{"formula": "Sn₂TeSe₆", "case": "neutral Se antisite on the Sn site (Se_Sn) in a sheet, 27 atoms per supercell, pure elements as reference", "xc": "PET-OMat-S (machine-learned potential)", "formation enthalpy [eV]": 1.69}
{"formula": "Mg₂Sc₆C", "sg": "Fm3̄m, no. 225", "case": "neutral N in an interstitial position (Nᵢ), 36 atoms per supercell, pure elements as reference", "xc": "TM", "remark": "doubtful: it includes the strain energy of another functional's geometry", "formation enthalpy [eV]": -4.14}
{"formula": "MgNi₂O₄", "sg": "C2/m, no. 12", "case": "neutral O vacancy (V_O) (site 2 of 3), 28 atoms per supercell, pure elements as reference", "xc": "DFT (PBEsol)", "formation enthalpy [eV]": 2.44}
{"formula": "Au₂Zn₂In", "sg": "I4/mmm, no. 139", "case": "neutral In vacancy (V_In), 25 atoms per supercell, pure elements as reference", "xc": "r2SCAN meta-GGA", "formation enthalpy [eV]": 0.70}
{"formula": "Mg₂InN", "sg": "R3̄m, no. 166", "case": "neutral Mg antisite on the In site (Mg_In), 28 atoms per supercell, pure elements as reference", "xc": "optB88-vdW", "remark": "doubtful: it includes the strain energy of another functional's geometry", "formation enthalpy [eV]": 0.09}
{"formula": "BaSr2Zn", "sg": "P4mm", "case": "neutral Zn vacancy, 32-atom cell, from the pure elements", "xc": "HSE06 hybrid DFT", "remark": "doubtful: it includes the strain energy of another functional's geometry", "formation enthalpy [eV]": 0.63}
{"formula": "Mg2Cd4SeTe5", "sg": "Pmm2", "case": "neutral Te vacancy (site 4 of 5), 24-atom cell, from the pure elements", "xc": "DFT (PBEsol)", "formation enthalpy [eV]": 2.64}
{"formula": "Cd₃Hg₃Se₂Te₄", "sg": "P1, no. 1", "case": "neutral Cd vacancy (V_Cd) (site 2 of 3), 24 atoms per supercell, pure elements as reference", "xc": "r2SCAN meta-GGA", "formation enthalpy [eV]": 2.35}